Computed values

* parallel bilayer MoSi2N4, AbBcBbA BcCaCcB → AbBcBbA CaAbAaC sliding, out-of-plane pressure of 4 GPa, stacking labeled bottom to top, anions in uppercase: optB86b-vdW (remark: not checked against measurements; this method probably binds layers somewhat too strongly) sliding activation barrier Ea 25.35 meV per unit cell, barrier height per unit area along the sliding path 3.474 meV/Å^2
* CuI* on Al/Cu-terminated η2-CuAl(001), Miller indices in the b < c < a setting: rev-vdW-DF2 (remark: this method missed its lab check) adsorption energy (negative values indicate binding) -3.30 eV, E_f [reference phases: Cu(s), HI(g), H2(g)] -1.64 eV
* zinc-blende InP in F-43m, Cd on In's site next to P on In's site, charge -1, atom: P with 3 P at 2.21 to 2.26 Å, part of the defect: r²SCAN ΔSCF (remark: such values missed their lab check, which had only other elements; one k-point can split like atoms by about 0.3 eV) P 2p core-level shift (CLS) referenced to the ideal bulk crystal 1.38 eV, initial-state P 2p binding-energy shift with respect to the pristine crystal 1.21 eV, final-state contribution to the P 2p core-level shift relative to the perfect crystal 0.17 eV
* monoclinic-phase HfO2(-111) without adsorbates, one impact of a neutral 25 eV Kr atom, projectile launched perpendicular to the surface, aimed to miss oxygen 1.2 Å deep by 0.80 Å and hafnium 1.2 Å deep by 1.59 Å, 0 K substrate, depths taken from the highest host atom, negative above it: r²SCAN molecular dynamics (remark: one trajectory, not a mean) kinetic energy (KE) of the substrate atoms at a simulation time of 322.3 fs 7.50 eV
* unsupported (001) nanosheet comprising 6 cationic layers of m-ZrO2 (P21/c), unterminated 2×1 slab cell, 54 Å², 1 Al replacing Zr with 1 H at interstitial sites, dopants in the middle of the slab: r²SCAN+rVV10 (remark: not checked against measurements) mean effective coordination number (ECoN) of Al 5.7, average bond length around aluminum 1.938 Å, mean Bader charge qB of aluminum 2.52 e, min. Al–H dist. 2.33 Å, average change in host bond vectors far from the dopant sites 0.04 Å
* interstitial O atom near the interface of a Si2N2O layer on Si(001), 0.3 Å deep in the Si from interface 2, bonds to 2 Si at charge 0 vs. 2 Si at charge -2: HSE06 (remark: one site in one model; its rebonding leaves an atom further out short of a bond; the defect moves or rebonds away from this site) total spin magnetisation in charge state -1 1 μB, closest-neighbor bond length of the O atom, to Si, charge state -1 1.619 Å, IAO charge on the oxygen atom (q = -1) -0.90 e, largest atomic Hirshfeld spin population, on Si, charge state -1 0.42 μB
* cristobalite (α) SiO2(101) holding 4.9 OCH3 per nm², one impact of a neutral 50 eV Ar atom, 0° incidence, line of flight 2.00 Å from a H atom sitting 1.9 Å above the top and 1.51 Å from another H atom sitting 0.6 Å above the top, T_slab = 0 K, depths below the topmost host atom (negative above): r²SCAN molecular dynamics (remark: one trajectory, not a mean) projectile kinetic energy Ek at time 26.2 fs 44.88 eV, projectile kinetic energy Ek at time 30.6 fs 44.08 eV, projectile kinetic energy Ek at time 49 fs 37.38 eV, projectile kinetic energy Ek at time 68.4 fs 5.68 eV, projectile kinetic energy Ek at time 117.7 fs 1.74 eV, projectile kinetic energy Ek at time 253.4 fs 0.66 eV
* the first transition state in the aqueous cleavage of the Si-N bond of Si(NH2)(OH)2-NHSiH3 (a cluster model of silicon nitride) by F⁻ with NH4⁺, 3 further explicit waters, etchant at 1 mol/L, its parts already together, associative path; at this point: Si-F forms: ωB97M-V/SMD//B3LYP-D4 Si–N(leaving group) Wiberg bond index 0.77, IAO atomic charge at the Si centre 1.83 e, net atomic charge of the leaving N from IAO population analysis -1.19 e, forming-bond Si–F Wiberg index 0.16
* Bi (single atom) / free-standing pristine 1L 1T-SnS2: HSE06+rVV10 on r²SCAN+rVV10 geometries (remark: the same calculation in r2SCAN+rVV10 missed its lab check; may not be converged; a lower state that displaces an atom of the sheet isn't counted) E_sheet + E_free atom − E_sheet+atom at the most stable site 0.91 eV
* gas-phase ion-pair formation e⁻ + BMe2(OPh) → BMe2⁺ + OPh⁻ + e⁻: r²SCAN-D4//ωB97X-D3(BJ) (remark: not checked against measurements) 0 K thermochemical limit for the reaction 8.67 eV
* H/Ge(100)-(2×1) (1 ML, one H per dimer atom), C atom (in C2H6Ga; bonded to 3 H and Ga; one of 2 alike) of the adsorbed product of the step Ge-H* + GaMe3 → Ge-GaMe2* + CH4, 0.78 nm⁻² coverage: r²SCAN on r²SCAN+rVV10 geometries (remark: the product may have lower forms) Bader effective charge of carbon in the ground state -0.37 e, Q_Bader of C (final state, incl. core-hole charge) -1.21 e, number of electrons gained by the adsorbate on core-hole formation from Bader analysis, which overestimates the charge transfer 0.33
* Ia-3 phase of In2O3 with rhenium incorporated at 3.12% of its indium sites (9.5×10²⁰ dopants per cm³), periodically repeated neutral dopants, site with 6 O neighbors and point symmetry -3, r2SCAN lattice constants of the pristine host, no SOC: LAK on r²SCAN geometries (remark: not checked against measurements) percentage contribution of rhenium to the conduction band minimum (CBM) 2.1 %, Ec(minority spin) − Ec(majority spin) 0.002 eV